First-principles data

alpha-Al2O3 in No. 167, O monovacancy (V_O), charge +2, atom: O with 4 Al at 1.87 to 1.97 Å, 2.4 Å from the defect by r²SCAN ΔSCF (remark: such values missed their lab check) → ΔBE(O 1s) vs. defect-free bulk 1.03 eV, O 1s BE shift due to initial-state effects, relative to the perfect lattice 1.21 eV, final-state relaxation contribution to the O 1s BE shift from the perfect-lattice value -0.18 eV
GeO2 on Ge(111), O atom (bonded to 2 Ge at 1.75 to 1.79 Å with an angle of 135°; 0.6 Å into the amorphous GeO2 from the interface) in a stack by HSE06 ΔSCF (remark: atoms' shifts narrowly missed their lab check; one small model of the interface) → ΔBE(O 1s) vs. the amorphous GeO2 interior mean -1.04 eV
bare, unpassivated amorphous InGaZnO4, O atom (bonded to C; one of 5 alike) of intact adsorbed dicobalt hexacarbonyl tert-butylacetylene, coverage 0.86 per nm² by PBEsol ΔSCF on r²SCAN+rVV10 geometries (remark: not checked against measurements; one small patch, and a learned potential made the glass; less sure, as electrons probably drifted into a level that the hole pulls down) → core-level O 1s binding-energy shift (relative to O bonded to C in gaseous CCTBA) -0.15 eV
α-quartz SiO2 in P3221, Sn on Si's site next to interstitial Cu, charge +1, atom: O with 1 Si at 1.65 Å, 1 Cu at 1.89 Å and 1 Sn at 1.99 Å, 1.9 Å from the defect by HSE06 ΔSCF on r²SCAN geometries (remark: such values missed their lab check) → ΔBE(O 1s) vs. defect-free bulk 1.15 eV